Calculated properties

Calculations on SrAuScTe$_{3}$ in P2$_{1}$/m with r2SCAN+SOC yield a VB spin splitting of 0.00 meV, a valence-band spin-splitting coefficient α of 0.00 eV Å, a spin-splitting energy ΔE (CB) of 0.00 meV and a conduction-band spin-splitting constant α of 0.00 eV Å.

Calculations on KThSb2Se6 in P21/c with r2SCAN+SOC yield a VB spin splitting of 0.00 meV, a valence-band spin-splitting coefficient α of 0.00 eV Å, a spin-splitting energy ΔE (CB) of 0.00 meV and a conduction-band spin-splitting constant α of 0.00 eV Å.

Calculations on Rb$_{2}$Sr(TeO$_{3}$)$_{2}$ in R$\bar{3}$m with r2SCAN+SOC yield a VB spin splitting of 0.00 meV, a valence-band spin-splitting coefficient α of 0.00 eV Å, a spin-splitting energy ΔE (CB) of 0.00 meV and a conduction-band spin-splitting constant α of 0.00 eV Å.

With r2SCAN+SOC, we obtain for CsK2CaBr5 in Immm a VB spin splitting of 0.00 meV, a valence-band spin-splitting coefficient α of 0.00 eV Å, a spin-splitting energy ΔE (CB) of 0.00 meV and a conduction-band spin-splitting constant α of 0.00 eV Å.

Calculations on K$_{2}$AuH in Cmcm with r2SCAN+SOC yield a VB spin splitting of 0.00 meV, a valence-band spin-splitting coefficient α of 0.00 eV Å, a spin-splitting energy ΔE (CB) of 0.00 meV and a conduction-band spin-splitting constant α of 0.00 eV Å.

With r2SCAN+SOC, we obtain for LuAg(SO4)2 in P21/m a VB spin splitting of 0.00 meV, a valence-band spin-splitting coefficient α of 0.00 eV Å, a spin-splitting energy ΔE (CB) of 0.00 meV and a conduction-band spin-splitting constant α of 0.00 eV Å.

Calculations on C$_{13}$H$_{11}$N$_{3}$O$_{2}$S in P$\bar{1}$ with r2SCAN+SOC yield a VB spin splitting of 0.00 meV, a valence-band spin-splitting coefficient α of 0.00 eV Å, a spin-splitting energy ΔE (CB) of 0.00 meV and a conduction-band spin-splitting constant α of 0.00 eV Å.

Calculations on NaBaYBr$_{6}$ in P$\bar{3}$1c with r2SCAN+SOC yield a VB spin splitting of 0.00 meV, a valence-band spin-splitting coefficient α of 0.00 eV Å, a spin-splitting energy ΔE (CB) of 0.00 meV and a conduction-band spin-splitting constant α of 0.00 eV Å.

Calculations on RbBaSb in P6$_{3}$/mmc with r2SCAN+SOC yield a VB spin splitting of 0.00 meV, a valence-band spin-splitting coefficient α of 0.00 eV Å, a spin-splitting energy ΔE (CB) of 0.00 meV and a conduction-band spin-splitting constant α of 0.00 eV Å.

Calculations on Li$_{3}$At$_{2}$Cl in Imm2 with r2SCAN+SOC yield a VB spin splitting of 0.00 meV, a valence-band spin-splitting coefficient α of 0.08 eV Å, a spin-splitting energy ΔE (CB) of 0.00 meV and a conduction-band spin-splitting constant α of 0.06 eV Å.

Calculations on Ca$_{2}$MgAl$_{2}$Si$_{3}$O$_{12}$ in P$\bar{1}$ with r2SCAN+SOC yield a VB spin splitting of 0.00 meV, a valence-band spin-splitting coefficient α of 0.00 eV Å, a spin-splitting energy ΔE (CB) of 0.00 meV and a conduction-band spin-splitting constant α of 0.00 eV Å.

Calculations on Rb$_{2}$UAs$_{2}$S$_{6}$ in C2/m with r2SCAN+SOC yield a VB spin splitting of 0.00 meV, a valence-band spin-splitting coefficient α of 0.00 eV Å, a spin-splitting energy ΔE (CB) of 0.00 meV and a conduction-band spin-splitting constant α of 0.00 eV Å.

Calculations on K(HF)$_{2}$(AsF$_{6}$) in C2/m with r2SCAN+SOC yield a VB spin splitting of 0.00 meV, a valence-band spin-splitting coefficient α of 0.00 eV Å, a spin-splitting energy ΔE (CB) of 0.00 meV and a conduction-band spin-splitting constant α of 0.00 eV Å.

With r2SCAN+SOC, we obtain for CaSnI$_{4}$ in C2/m a VB spin splitting of 0.00 meV, a valence-band spin-splitting coefficient α of 0.00 eV Å, a spin-splitting energy ΔE (CB) of 0.00 meV and a conduction-band spin-splitting constant α of 0.00 eV Å.

Calculations on Na4Ge2S5 in P-1 with r2SCAN+SOC yield a VB spin splitting of 0.00 meV, a valence-band spin-splitting coefficient α of 0.00 eV Å, a spin-splitting energy ΔE (CB) of 0.00 meV and a conduction-band spin-splitting constant α of 0.00 eV Å.

Calculations on KPtPaSe$_{3}$ in Cmcm with r2SCAN+SOC yield a VB spin splitting of 0.00 meV, a valence-band spin-splitting coefficient α of 0.00 eV Å, a spin-splitting energy ΔE (CB) of 0.00 meV and a conduction-band spin-splitting constant α of 0.00 eV Å.

Calculations on CaFe2O4-type calcium gallate with r2SCAN+SOC yield a VB spin splitting of 0.00 meV, a valence-band spin-splitting coefficient α of 0.00 eV Å, a spin-splitting energy ΔE (CB) of 0.00 meV and a conduction-band spin-splitting constant α of 0.00 eV Å.

Calculations on SrGa$_{4}$O$_{7}$ in C2/c with r2SCAN+SOC yield a VB spin splitting of 0.00 meV, a valence-band spin-splitting coefficient α of 0.00 eV Å, a spin-splitting energy ΔE (CB) of 0.00 meV and a conduction-band spin-splitting constant α of 0.00 eV Å.

Calculations on K$_{2}$AuPO$_{4}$ in P2$_{1}$/m with r2SCAN+SOC yield a VB spin splitting of 0.00 meV, a valence-band spin-splitting coefficient α of 0.00 eV Å, a spin-splitting energy ΔE (CB) of 0.00 meV and a conduction-band spin-splitting constant α of 0.00 eV Å.

With r2SCAN+SOC, we obtain for Cd$_{3}$Zn$_{2}$TeSe$_{4}$ in Imm2 a VB spin splitting of 4 meV, a valence-band spin-splitting coefficient α of 0.41 eV Å, a spin-splitting energy ΔE (CB) of 0.00 meV and a conduction-band spin-splitting constant α of 0.07 eV Å.

With r2SCAN+SOC, we obtain for GaS in P-6m2 a VB spin splitting of 0.00 meV and a spin-splitting energy ΔE (CB) of 0.00 meV.

Calculations on NaAc$_{5}$S$_{8}$ in I$\bar{4}$ with r2SCAN+SOC yield a VB spin splitting of 3 meV, a valence-band spin-splitting coefficient α of 0.10 eV Å and a spin-splitting energy ΔE (CB) of 0.00 meV.

Calculations on Ca$_{3}$SbAs in Cmce with r2SCAN+SOC yield a VB spin splitting of 0.00 meV, a valence-band spin-splitting coefficient α of 0.00 eV Å, a spin-splitting energy ΔE (CB) of 0.00 meV and a conduction-band spin-splitting constant α of 0.00 eV Å.

With r2SCAN+SOC, we obtain for RbPbAsO$_{4}$ in P2$_{1}$/m a VB spin splitting of 0.00 meV, a valence-band spin-splitting coefficient α of 0.00 eV Å, a spin-splitting energy ΔE (CB) of 0.00 meV and a conduction-band spin-splitting constant α of 0.00 eV Å.